Simulation summary

short-circuited NiAl(001)/AlN(0001)/NiAl(001) capacitor with a wurtzite film and Al-terminated electrodes, 8 cation planes thick, CsCl-type NiAl strained to fit the film, abrupt single-domain model, at the interface that the polarization points toward / r²SCAN+rVV10 (remark: not checked against measurements; the electrode is strained by up to 6.0%) / areal density of contacts from the film's Al to the electrode's Al 12.0 per nm² / shortest length of contacts from the film's Al to the electrode's Al 2.68 Å / mean length of contacts from the film's Al to the electrode's Al 2.76 Å